Calculated properties

[r2SCAN meta-GGA] Li2CN2 in I4/mmm: shear modulus = 15.4 GPa, Young's modulus = 42 GPa
[r2SCAN meta-GGA] TiCrP in Pnma, no spin: shear modulus = 98 GPa, Young's modulus = 254 GPa
[GGA-PBE] AlB2-type YB2: shear modulus = 152.7 GPa, Young's modulus = 350 GPa
[r2SCAN meta-GGA] EuPt4In in F-43m: shear modulus = 56 GPa, Young's modulus = 150 GPa
[r²SCAN+rVV10] cubic SrCl2: shear modulus = 16 GPa, Young's modulus = 42 GPa [measured: shear modulus = 16.1 GPa (fluorite)]
[r2SCAN meta-GGA] Ce3Ga in Pm-3m: shear modulus = 32 GPa, Young's modulus = 76 GPa
[GGA-PBE] Zn2Sm in Imma, no. 74: shear modulus = 27 GPa, Young's modulus = 70 GPa
[r2SCAN meta-GGA] Th3O4TeSe in I4mm: shear modulus = 54 GPa, Young's modulus = 133 GPa